Simulation summary

Formula  Symmetry  Method  Result
Hf₆MoCu  Pmmm, no. 47  MACE-MPA-0 (machine-learned potential)  lowest optical phonon frequency at Γ (imaginary shown as negative) 58.86 cm^-1
Sc₄Pd₂AgIn  R3̄m, no. 166  PET-OMat-S (machine-learned potential)  lowest optical phonon frequency at Γ (imaginary shown as negative) 35.78 cm^-1
LiVPtHg  F4̄3m, no. 216  PET-OMat-S+D3(BJ) (machine-learned potential)  lowest optical phonon frequency at Γ (imaginary shown as negative) 154.7 cm^-1
ordered Ba₁.₅Sr₀.₅SnO₃  P3̄m1, no. 164  DFT-PBEsol  lowest optical phonon frequency at Γ (imaginary shown as negative) -127.8 cm^-1; orientationally averaged electronic relative permittivity ε_r,∞ 4.906; direction-averaged n(0) 2.215; optical anisotropy Δn (n_e − n_o) -0.034
ordered Cd₀.₅Zn₂.₅Ga₂  R3̄m, no. 166  DFT-PBEsol  lowest optical phonon frequency at Γ (imaginary shown as negative) 33.44 cm^-1
CaLa2Se3  P-3m1  SevenNet-0 (machine-learned potential)  lowest optical phonon frequency at Γ (imaginary shown as negative) 65.48 cm^-1
LaNiO₆I  P312, no. 149  DFT-PBEsol  lowest optical phonon frequency at Γ (imaginary shown as negative) 120.0 cm^-1
V₂CrMn  P4/mmm, no. 123  DFT-PBEsol  lowest optical phonon frequency at Γ (imaginary shown as negative) 219.3 cm^-1